Simulation summary

Within r2SCAN, the (112) surface of orthorhombic TiNiSi (Pnma) (no spin) is found to have a surface energy of 2.37 J/m².

Within r2SCAN, the (010) surface of Zn3O(SO4)2 (P21/m) is found to have a surface energy of 0.58 J/m².

The (101) face of tetragonal ordered LiIn₀.₅Al₀.₅Te₂ (I-4) was studied in r2SCAN, where its surface energy equals 0.36 J/m².

Within r2SCAN, the (010) face of orthorhombic MnLa₂O₂Se₂ (Cmc2₁) is found to have a surface energy of 0.94 J/m².

The (210) surface of ZnAl3 (Pm-3m) was studied in r2SCAN, where its surface energy equals 1.01 J/m².

Within r²SCAN+rVV10, the (11-1) face of monoclinic SrBa₂Sb₂ (P2₁/c) is found to have a surface energy of 0.60 J/m².

Within r²SCAN+rVV10, the (01-15) face of rhombohedral barium orthovanadate (R-3m) is found to have a surface energy of 0.80 J/m².

Within r2SCAN, the (331) face of cubic SnMnCu₂ (Fm-3m) is found to have a surface energy of 1.04 J/m².